At the HSE06@PBE level, As<sub>S</sub> (site 1 of 2) in InPS<sub>4</sub> in C2 (under +0.75% of biaxial strain in the (100) plane, 12.5% As) shows a calculated energy separation between the highest filled and lowest empty states of 1.377 eV, a net spin magnetisation per cell of 1 μB and a maximum local spin moment of 0.286 μB.

At the DFT-PBEsol level, a neutral Na interstitial in NaS in P31m (36-atom cell) shows a calculated energy separation between the highest filled and lowest empty states of 0.000 eV.

At the rVV10 level, neutral V<sub>Co</sub> in CoCl<sub>2</sub> in C2/m (36-atom cell) shows a calculated energy separation between the highest filled and lowest empty states of 0.000 eV.

According to DFT-PBEsol, neutral V<sub>In</sub> (site 5 of 5) in Al<sub>3</sub>In<sub>5</sub>P<sub>8</sub> in R3m (48-atom cell) has a calculated energy separation between the highest filled and lowest empty states of 0.000 eV.